Simulation summary

Within LAK, ordered InAs$_{0.25}$P$_{0.5}$Sb$_{0.25}$ (space group P$\bar{4}$2m, No. 111) is found to have a mean electron mass of 0.04 electron masses.
A 2D sheet of SnZrO$_{4}$ was studied in PBEsol, where its mean electron mass equals 0.36 electron masses.
rhombohedral Ba3TiMoO8 (space group R3m) was studied in PBE (remark: doubtful), where its mean electron mass equals 3.96 electron masses.
Within PBE+D3(BJ), Na$_{4}$Li$_{2}$CdBr$_{8}$ (space group I4/mmm, No. 139) is found to have a mean electron mass of 0.39 electron masses.
Within LDA, GeSb$_{2}$Se$_{2}$Te$_{2}$ (space group R3m, No. 160) is found to have a mean electron mass of 0.12 electron masses.
SnZnSe$_{2}$ (space group R3m, No. 160) was studied in PBE+D3(BJ), where its mean electron mass equals 0.34 electron masses.
Within PBEsol, ordered AlAs$_{0.2}$Sb$_{0.5}$P$_{0.3}$ (space group Pm, No. 6) (remark: doubtful) is found to have a mean electron mass of 0.27 electron masses.
Within mBJ, Ga$_{2}$BAl$_{3}$As$_{6}$ (space group P31m, No. 157) is found to have a mean electron mass of 0.14 electron masses.
MgSn3O4 (space group Amm2) was studied in LDA, where its mean electron mass equals 0.30 electron masses.
Li4Cd2SnGeS8 (space group Pm) was studied in r2SCAN, where its mean electron mass equals 0.30 electron masses.
A 2D sheet of BiSbSeTe$_{2}$ (space group C2/m, No. 12) (2 layers) was studied in r2SCAN+D3(BJ), where its mean electron mass equals 0.10 electron masses.
Within PBEsol, In2Ga2S3Se (space group Pm) is found to have a mean electron mass of 0.24 electron masses.
Within RPBE, Cs2AgInBr2Cl4 (space group I4/mmm) is found to have a mean electron mass of 0.27 electron masses.
Within PBEsol, YLuSc$_{2}$O$_{6}$ (space group R3, No. 146) is found to have a mean electron mass of 1.46 electron masses.
Within PBE, a 2D sheet of ZrSn$_{2}$Se$_{6}$ (remark: doubtful: the gap is so narrow that the bands may be inverted) is found to have a mean electron mass of 0.49 electron masses.
Ge4STeSe2 (space group Pm) was studied in rVV10, where its mean electron mass equals 0.24 electron masses.
Within PBE+D3, ZnSiN2 (space group R3m) is found to have a mean electron mass of 0.20 electron masses.
Within LDA, a 2D sheet of SnZrF$_{6}$ (space group P2/c, No. 13) (2 layers) is found to have a mean electron mass of 0.87 electron masses.
Within MS2, a 2D sheet of ordered CrI$_{0.5}$ClBr$_{1.5}$ (remark: doubtful) is found to have a mean electron mass of 4.76 electron masses.
Within PBEsol, ordered Si$_{0.75}$Ge$_{0.25}$O$_{2}$ (space group C2, No. 5) is found to have a mean electron mass of 0.62 electron masses.
Within PBEsol, ordered ScAl$_{0.5}$In$_{0.5}$O$_{3}$ (space group R3, No. 146) is found to have a mean electron mass of 0.49 electron masses.
ordered Ga$_{0.4}$Al$_{0.6}$P$_{0.2}$Sb$_{0.8}$ (space group R3m, No. 160) was studied in r2SCAN, where its mean electron mass equals 0.10 electron masses.
LiNbO3-type LiTaO$_{3}$ was studied in PBEsol, where its mean electron mass equals 1.01 electron masses.
Within LDA, Cs$_{2}$SiF$_{6}$ (space group Fm$\bar{3}$m, No. 225) is found to have a mean electron mass of 0.56 electron masses.
ordered Ge$_{0.5}$Sn$_{0.25}$Si$_{0.25}$O$_{2}$ (space group P1, No. 1) was studied in PBEsol, where its mean electron mass equals 0.58 electron masses.
InGa2AlO6 (space group R3) was studied in TPSS, where its mean electron mass equals 0.26 electron masses.
YGa$_{2}$AlN$_{4}$ (space group Cmm2, No. 35) was studied in PBE, where its mean electron mass equals 0.22 electron masses.
Within non-SCC DFTB+LJ (tight binding), a 2D sheet of BN (space group P$\bar{6}$m2, No. 187) (3 layers) is found to have a mean electron mass of 0.54 electron masses.
Ag3InBi2O6 (space group C2/m) was studied in PBE, where its mean electron mass equals 0.50 electron masses.
A 2D sheet of B$_{2}$CS was studied in LDA, where its mean electron mass equals 0.46 electron masses.
Ag4Zn2Si2S5O3 (space group P1) was studied in PBEsol, where its mean electron mass equals 0.26 electron masses.
Within PBE, ordered Ba$_{0.5}$Sr$_{0.25}$Ca$_{0.25}$TiO$_{3}$ (space group I4/mmm, No. 139) is found to have a mean electron mass of 0.58 electron masses.